Simulation summary

Formula	Case	Functional	Remark	⁶⁷Zn NMR quadrupolar coupling parameter C_Q [MHz]	Electric-field-gradient (EFG) asymmetry η
amorphous phase of InGaZnO4 (270 K/ps quench)	Zn atom (bonded to 4 O; 3.94 Å from the defect) at an O vacancy (charge 0; the missing O was bonded to 2 In and 1 Zn; nearest metals Zn at 1.7 Å, In at 1.9 Å, In at 2.4 Å, Zn at 2.9 Å and Zn at 3.1 Å)	r2SCAN meta-GGA	such values missed their lab check; a learned potential made the glass	-14.6	0.73